First-principles data

When Pm-3m LaMg(100) on P63/m Sr3GaN3(0001) is calculated with r2SCAN+rVV10, the minimum interfacial distance is 2.27 Å and the interface dipole is 0.53 eV.
We ran r2SCAN+rVV10 on RhSi (100) on a hexagonal CdSe (11-20) substrate (remark: this method failed a lab check: work of separation) and found that its work of separation (WoS) is 0.86 J/m².
We ran r2SCAN+rVV10 on the K (110)/tungsten carbide-type MoC (10−11) interface and found that its interfacial cleavage energy is 0.92 J/m², its work of adhesion (limited to the metal's work of cohesion) is 0.26 J/m², its wetting angle θ is 0 degrees and its metal–substrate distance is 2.79 Å.
We ran r2SCAN+rVV10 with HSE06 band edges on NbB₂ (10-11) on a CuPN₂ (100) substrate (remark: this method failed a lab check: a barrier's change between two metals on one substrate) and found that its ΦBn is 2.20 eV and its ΦBp is 1.09 eV.
When ErGa3 on Si(111) is calculated with r²SCAN, the interface energy E_int is 0.75 J/m².
We ran r2SCAN+rVV10 on the Ag (111)/Ti-terminated Mn5Si3-type Ti₅Si₃ (0001) interface and found that its interfacial cleavage energy is 2.29 J/m², its work of adhesion (limited to the metal's work of cohesion) is 2.29 J/m², its wetting angle θ is 32 degrees and its metal–substrate distance is 1.71 Å.
When Fd-3m LiZn(110) on Ia-3 Lu2O3(110) is calculated with r2SCAN+rVV10, the minimum interfacial distance is 1.78 Å and the interface dipole is 1.69 eV.
When NiSi(100)/Si(111) interface with S substituted for Si (1.3 × 10¹⁴ atoms per square centimeter) is calculated with r²SCAN (remark: the contact is strongly strained; the reference site may not be converged; an idealized interface; this method failed its lab check), the segregation energy from bulk Si is -1.61 eV, the segregation energy E_seg from the NiSi interior is -0.97 eV and the energy to move the dopant from the silicon interior to the NiSi interior is -0.65 eV.
When the Al (111)/X2 oxyorthosilicate-type Y₂SiO₅ (001) interface is calculated with r2SCAN+rVV10 with HSE06 band edges, the ΦBn is 2.45 eV.
When Ba in Ir at 750 K is calculated with r²SCAN, the free energy of grain boundary segregation is -3.466 eV, the E_seg,min is -3.731 eV and the ΔV per solute atom is 13.751 Å^3.
We ran r2SCAN with HSE06 band edges on a TaIr/InAlP₂ (001) Schottky junction (remark: this method failed its lab check) and found that its ΦBn is 0.99 eV and its ΦBp is 1.24 eV.
We ran r2SCAN+rVV10 on the V (110)/K-terminated cubic perovskite-type KMgF₃ (001) interface and found that its metal–substrate distance is 2.57 Å.
When I-42d AgInTe2(110) on P-4m2 InGaSb2(100) [zincblende (110)] is calculated with r2SCAN+rVV10, the interfacial separation energy per unit area is 0.95 J/m², the minimum distance across the interface is 2.68 Å and the interface dipole is 0.23 eV.
When the PbSnO₃/Bi₀.₅Y₀.₅ScO₃ interface on NdScO₃(001) is calculated with a dielectric-dependent hybrid + spin-orbit coupling, the VBO (PbSnO3 relative to Bi0.5Y0.5ScO3) is -0.245 eV, the theoretical band gap Eg of PbSnO₃ is 3.064 eV and the theoretical band gap Eg of Bi0.5Y0.5ScO3 is 4.202 eV.
We ran r2SCAN with HSE06 band edges on Zn₃Al deposited on amorphous ZrO₂ (remark: a learned potential made the glass; doubtful) and found that its ΦBp is 4.174 eV.
When the Hg₀.₅Mg₀.₅S₀.₅₆₂₅Se₀.₄₃₇₅/Cd₀.₁₈₇₅Mg₀.₈₁₂₅S₀.₇₅Te₀.₂₅ interface on InP(001) is calculated with HSE06 + spin-orbit coupling, the CBO (Cd₀.₁₈₇₅Mg₀.₈₁₂₅S₀.₇₅Te₀.₂₅ relative to Hg₀.₅Mg₀.₅S₀.₅₆₂₅Se₀.₄₃₇₅) is 1.121 eV, the VBO (Hg₀.₅Mg₀.₅S₀.₅₆₂₅Se₀.₄₃₇₅ relative to Cd₀.₁₈₇₅Mg₀.₈₁₂₅S₀.₇₅Te₀.₂₅) is -0.179 eV, the theoretical band gap Eg of Hg₀.₅Mg₀.₅S₀.₅₆₂₅Se₀.₄₃₇₅ is 1.735 eV and the theoretical band gap Eg of Cd₀.₁₈₇₅Mg₀.₈₁₂₅S₀.₇₅Te₀.₂₅ is 2.677 eV.